Calculated properties

Within LAK, the (0 1 0) surface of orthorhombic HfSn$_{2}$GeO$_{8}$ (Immm) (film 10.0 angstroms in thickness) is found to have an ionization potential of 7.20 eV.
The (0 1 0) surface of monoclinic SnGeSeTe (Cc) (film 12.6 angstroms in thickness) was studied in N12, where its ionization potential equals 4.37 eV.
Within r²SCAN+D3(BJ), the (10$\bar{1}$1) surface of trigonal BaAl$_{2}$Ti$_{2}$O$_{8}$ (P$\bar{3}$) (film 8.2 angstroms in thickness) is found to have an ionization potential of 6.78 eV.
The (11-20) surface of LuBiO3 (R3c) (8.8 Å film) was studied in BEEF-vdW, where its ionization potential equals 6.10 eV.
Within HSEsol, the (1 0 0) surface of tetragonal Hg$_{2}$SiS$_{4}$ (I$\bar{4}$2m) (film 8.7 angstroms in thickness) is found to have an ionization potential of 6.92 eV.
Within LDA, a (11-20)-oriented surface of ordered Cs₁.₅Rb₀.₅KSb (P3m1, #156) (15.4 Å slab) is found to have an ionization potential of 1.75 eV.
The Br$_{I}$ defect in a sheet of La$_{2}$GeI$_{2}$ (1-in-14 replacement) was studied in vdW-DF3-opt1 (remark: doubtful: the result may have an error that comes from the set-up or the analysis), where its ionization potential equals 5.05 eV.
The (0001) surface of Na3ScBr6 (P-31c) (19.4 Å film) was studied in PBEsol, where its ionization potential equals 7.53 eV.